First-principles data

r2SCAN+rVV10 predicts that Ba2Au4SnSb3 in P-4m2 has a formation energy of -0.67 eV per atom.
r²SCAN predicts that Ag₂CaSe₄Te in Imma, no. 74 has a volume of 23.9 Å³ per atom.
r²SCAN predicts that CSbTi₄ in C2/c, no. 15 has a volume of 15.8 Å³ per atom.
r2SCAN+U+rVV10 gives GeI₈Mn₃ in R3̄m, no. 166 a nearest neighbours (Mn–I) of 2.92 Å and a nearest neighbours (Ge–I) of 2.98 Å.